a bilayer of WSiGeN4 (N-Ge-N-W-N-Si-N from the bottom) on MoSi2N4 in AbBcBbA CbBaBbC stacking, sites lettered from the bottom, anions in capitals, strained to a common lattice
functional: rev-vdW-DF2
remark: not checked against measurements
energy relative to AbBcBbA BaAcAaB stacking: 34.84 meV per unit cell
vertical separation between the closest atomic planes of neighboring layers: 3.059 Å
change in electrostatic potential from the bottom vacuum to the top vacuum: 531.5 mV
frequency of the shearing vibration between rigid layers: 9.1 1/cm
out-of-plane rigid-layer mode frequency: 26.8 1/cm

bilayer of WSiGeN4 (N-Si-N-W-N-Ge-N from the bottom) on WSiGeN4 (N-Ge-N-W-N-Si-N from the bottom) in AbBcBbA AcCbCcA stacking, stacking order: bottom → top, anions: uppercase
functional: DFT (LDA)
remark: not checked against measurements
energy relative to AbBcBbA BaAcAaB stacking: 74.95 meV per unit cell
vertical separation between the closest atomic planes of neighboring layers: 3.635 Å